Computed values

Task: estimate the r²SCAN result for Y3Cu4Ge4 (space group Immm).
Answer: elastic modulus c44 66.8 GPa, elastic modulus c55 71.1 GPa and elastic modulus c66 89.9 GPa

Task: estimate the r²SCAN+U result for BaCaCoO4 (space group P21/m).
Answer: elastic modulus c44 19.3 GPa, elastic modulus c55 39.4 GPa, elastic modulus c66 5.1 GPa, elastic modulus c15 -25.0 GPa, elastic modulus c25 -2.9 GPa and elastic modulus c35 -3.9 GPa

Task: estimate the r²SCAN result for Nb2NiIr5 (space group Amm2).
Answer: elastic modulus c11 603 GPa, elastic modulus c12 179 GPa, elastic modulus c13 198 GPa, elastic modulus c22 568 GPa, elastic modulus c23 194 GPa and elastic modulus c33 545 GPa

Q: What does r²SCAN give for Cr3AlB4 (space group Pmmm)?
A: The elastic modulus c44 is 190 GPa, the elastic modulus c55 is 182 GPa and the elastic modulus c66 is 208 GPa.

Q: What does r²SCAN give for Sr3Rh2Sn4 (space group C2/m)?
A: The elastic modulus c11 is 68.4 GPa, the elastic modulus c12 is 48.5 GPa, the elastic modulus c13 is 26.9 GPa, the elastic modulus c22 is 104 GPa, the elastic modulus c23 is 29.2 GPa and the elastic modulus c33 is 109 GPa.

Task: estimate the r²SCAN+rVV10 result for ordered Ba0.5Sr0.5SnSe2 (space group P2/m).
Answer: elastic modulus c46 16.9 GPa

Task: estimate the r²SCAN result for La2Pd2O5 (space group P42/m).
Answer: elastic modulus c11 215 GPa, elastic modulus c12 99.7 GPa, elastic modulus c13 98.0 GPa, elastic modulus c33 285 GPa, elastic modulus c44 48.7 GPa and elastic modulus c66 60.7 GPa

Q: What does r²SCAN give for RbMo3Se3 (space group P63/m)?
A: The elastic modulus c11 is 35.4 GPa, the elastic modulus c12 is 16.7 GPa, the elastic modulus c13 is 10.9 GPa, the elastic modulus c33 is 227 GPa and the elastic modulus c44 is 14.0 GPa.

Q: What does r²SCAN give for Co7Sn8 (space group P2/m)?
A: The elastic modulus c44 is 74.1 GPa, the elastic modulus c55 is 64.4 GPa, the elastic modulus c66 is 73.9 GPa, the elastic modulus c15 is 13.3 GPa, the elastic modulus c25 is -16.9 GPa and the elastic modulus c35 is 16.0 GPa.

Task: estimate the r²SCAN+rVV10 result for CsAl(NH2)4 (space group P4/n).
Answer: elastic modulus c16 4.3 GPa

Q: What does r²SCAN+rVV10 give for BiIn2Se4 (space group Imma)?
A: The elastic modulus c44 is 11.9 GPa, the elastic modulus c55 is 7.8 GPa and the elastic modulus c66 is 7.0 GPa.

Q: What does r²SCAN give for Ba3Au2In (space group P4/mmm)?
A: The elastic modulus c11 is 48.2 GPa, the elastic modulus c12 is 22.2 GPa, the elastic modulus c13 is 23.0 GPa, the elastic modulus c33 is 49.9 GPa, the elastic modulus c44 is 15.6 GPa and the elastic modulus c66 is 17.8 GPa.

Q: What does r²SCAN give for ordered CaZn2Ga1.5Al0.5 (space group P-4m2)?
A: The elastic modulus c11 is 116 GPa, the elastic modulus c12 is 20.9 GPa, the elastic modulus c13 is 55.2 GPa, the elastic modulus c33 is 106 GPa, the elastic modulus c44 is 42.1 GPa and the elastic modulus c66 is 37.3 GPa.

Q: What does r²SCAN+rVV10 give for C8H9N3O2S2 (space group P-1)?
A: The elastic modulus c11 is 22.7 GPa, the elastic modulus c12 is 8.2 GPa, the elastic modulus c13 is 8.3 GPa, the elastic modulus c22 is 27.8 GPa, the elastic modulus c23 is 11.8 GPa and the elastic modulus c33 is 31.7 GPa.

Task: estimate the r²SCAN result for CaCu4Si2 (space group Cmmm).
Answer: elastic modulus c11 205 GPa, elastic modulus c12 90.0 GPa, elastic modulus c13 27.2 GPa, elastic modulus c22 175 GPa, elastic modulus c23 86.9 GPa and elastic modulus c33 199 GPa

Task: estimate the r²SCAN result for Pd6AuSn (space group C2/m).
Answer: elastic modulus c44 51.2 GPa, elastic modulus c55 36.3 GPa, elastic modulus c66 64.4 GPa, elastic modulus c15 -30.2 GPa, elastic modulus c25 9.8 GPa and elastic modulus c35 27.5 GPa

Task: estimate the r²SCAN result for MgPt6Cu (space group Fm-3m).
Answer: elastic modulus c11 299 GPa, elastic modulus c12 187 GPa and elastic modulus c44 97.3 GPa

Q: What does r²SCAN give for Ag2AuF (space group R3m)?
A: The elastic modulus c11 is 128 GPa, the elastic modulus c12 is 90.5 GPa, the elastic modulus c13 is 96.7 GPa, the elastic modulus c33 is 221 GPa, the elastic modulus c44 is 22.0 GPa and the elastic modulus c14 is -5.0 GPa.

Q: What does r²SCAN give for GdPS (space group Pnma)?
A: The elastic modulus c11 is 177 GPa, the elastic modulus c12 is 18.0 GPa, the elastic modulus c13 is 47.8 GPa, the elastic modulus c22 is 203 GPa, the elastic modulus c23 is 38.8 GPa and the elastic modulus c33 is 154 GPa.

Q: What does r²SCAN+U give for MnCrTi3(PO4)6 (space group P1)?
A: The elastic modulus c24 is 14.3 GPa, the elastic modulus c25 is -2.7 GPa, the elastic modulus c26 is 9.6 GPa, the elastic modulus c34 is 15.6 GPa, the elastic modulus c35 is -0.9 GPa and the elastic modulus c36 is 3.4 GPa.

Q: What does r²SCAN give for Sc2Zn16Ge (space group R3m)?
A: The elastic modulus c11 is 159 GPa, the elastic modulus c12 is 61.2 GPa, the elastic modulus c13 is 55.9 GPa, the elastic modulus c33 is 195 GPa, the elastic modulus c44 is 63.9 GPa and the elastic modulus c14 is 0.6 GPa.

Q: What does r²SCAN give for ordered Hf0.75Zr0.25P (space group P3m1)?
A: The elastic modulus c11 is 228 GPa, the elastic modulus c12 is 101 GPa, the elastic modulus c13 is 106 GPa, the elastic modulus c33 is 271 GPa, the elastic modulus c44 is 135 GPa and the elastic modulus c14 is -0.1 GPa.

Task: estimate the r²SCAN result for K2OsNCl5 (space group Pnma).
Answer: elastic modulus c11 25.2 GPa, elastic modulus c12 11.3 GPa, elastic modulus c13 7.7 GPa, elastic modulus c22 31.8 GPa, elastic modulus c23 12.9 GPa and elastic modulus c33 20.7 GPa

Task: estimate the r²SCAN+rVV10 result for TlOsBr6 (space group C2/c).
Answer: elastic modulus c11 22.2 GPa, elastic modulus c12 13.0 GPa, elastic modulus c13 8.9 GPa, elastic modulus c22 15.4 GPa, elastic modulus c23 11.3 GPa and elastic modulus c33 27.7 GPa